formula, space group, theory, result
Ca3Pd4Ge4, "I-43m, cubic", r2SCAN, unsigned quadrupole coupling constant (QCC) of Pd 1.93 MHz; highest Pd NQR frequency 0.579 MHz; germanium electric field gradient (Vzz) -10.2 ×10²¹ V/m²; germanium electric field gradient (EFG) asymmetry parameter 0.00; unsigned quadrupole coupling constant (QCC) of Ge 48.2 MHz; highest Ge NQR frequency 8.04 MHz
KLaGeSe4, P21, r2SCAN+rVV10, "pressure coefficient of the band gap dE_g/dP -89.4 meV/GPa; calculated volume deformation potential of the band gap aV 2.03 eV; calculated direct band gap deformation potential ∂Eg,dir/∂ln V 1.02 eV; incompressibility K 22.7 GPa"
LaCoSn2Bi, P4/mmm, r2SCAN+rVV10, DOS at EF 0.58 per eV per atom
EuPuF6, "Fm-3m, cubic", r2SCAN, magnitude of ms(Eu) with SOC 6.26 Bohr magnetons; magnitude of ms(Pu) with SOC 3.81 Bohr magnetons; total spin magnetization with SOC 10.82 μB per formula unit
TaW2Mo, "Pmmm, orthorhombic", r2SCAN, lightness (L*) 79; colour parameter a* 2; CIE 1976 b* coordinate 1; chroma in the CIE L*a*b* colour space 2
Ba3Sr3Ca8, "C2/m, monoclinic", r2SCAN, saturation magnetization 0.013 T
Hf3Rh2PdGaAl2, "Amm2, orthorhombic", r2SCAN, imaginary dielectric function ε2 (interband only) at 0.5 eV 27; imaginary dielectric function ε2 (interband only) at 0.75 eV 16; imaginary dielectric function ε2 (interband only) at 1 eV 19; imaginary dielectric function ε2 (interband only) at 1.25 eV 32; imaginary dielectric function ε2 (interband only) at 1.5 eV 26; imaginary dielectric function ε2 (interband only) at 2 eV 25
Sr2Rh2CuGe3, "Amm2, orthorhombic", r2SCAN, reflectance at 450 nm 40 %; reflectance at 550 nm 51 %; reflectance at 633 nm 53 %; reflectance at 650 nm 53 %
Rb3Ce2ZrS6, C2/m, r2SCAN+rVV10, 4p-projected electron count per Rb site in the occupied bands 6.0; occupied Rb 4p band centre relative to EF -12.65 eV; 5d-projected electron count per Ce site in the occupied bands 1.8; 4f-projected electron count per Ce site in the occupied bands 1.2; occupied Ce 4f band centre relative to EF -0.80 eV; 4d-projected electron count per Zr site in the occupied bands 2.6
C10H4O4Pb, P-1, HSE06, calculated smallest direct gap 3.88 eV; calculated band gap with SOC 3.77 eV; calculated lowest direct energy gap with spin–orbit effects 3.86 eV
Ba2CaWO6, R-3, r2SCAN, avg. Bader charge (Ba) 1.60 e; avg. Bader charge (Ca) 1.57 e; avg. Bader charge (W) 3.13 e; avg. Bader charge (O) -1.32 e
Rb3AgU2Se6, "C2/m, monoclinic", r2SCAN+rVV10, DOS at EF 0.18 per eV per atom